We ran rev-vdW-DF2 on trigonal VMo3Se3Te5 (P3m1) and found that its volume is 23.4 Å3/atom. When GeSe (P63/mmc) (+2.4% biaxial strain in the (10-10) plane) is calculated with HISS, the average DOS within approximately ±0.2 eV of the Fermi level is 0.035 states/eV per atom, the E(ε) − E(0) is 8.651 meV per atom and the average in-plane stress (tensile positive) is 2.531 GPa. When trigonal Cu7Pt2 (P-31m) is calculated with PBEsol (remark: without LO-TO splitting), the top zone-centre optical mode is 247 cm⁻¹. When In2Ga2AsSb3 (R-3m) is calculated with r²SCAN+SOC (remark: doubtful), the average DOS within approximately ±0.2 eV of the Fermi level is 0.528 states/eV per atom. When rhombohedral TaRb3SeTe3 (R3m) is calculated with r2SCAN, the volume is 42.2 Å3/atom. When trigonal Zr2N2Te (P-3m1) (uniaxial strain ε = +0.75% along [11-20]) is calculated with r²SCAN-L, the average DOS within approximately ±0.2 eV of the Fermi level is 0.113 states/eV per atom. We ran r2SCAN on cubic Co2Pt (Fd-3m) (AFM ↑↑↓↓) and found that its calculated band gap is 0.00 eV. We ran RPA@r²SCAN on rhombohedral CrCoF6 (R-3) and found that its formation energy per atom is -2.42 eV per atom.